First-principles data

LAK on r²SCAN geometries run on melt-quenched amorphous InGaZnO4 (quench rate 270 K/ps), O atom (bonded to 1 In, 1 Ga and 2 Zn; 2.86 Å from the defect) at interstitial H (charge -1; as a hydroxyl; nearest metals In at 2.6 Å, In at 2.7 Å, Ga at 2.8 Å, In at 2.8 Å and In at 3.0 Å) (remark: such values missed their lab check; a learned potential made the glass; metals trap two of the electrons, and in HSE06 such forms are almost never as stable as charge +1; includes a lasting rearrangement of the glass) finished: ¹⁷O quadrupolar coupling constant C_Q = -3.04 MHz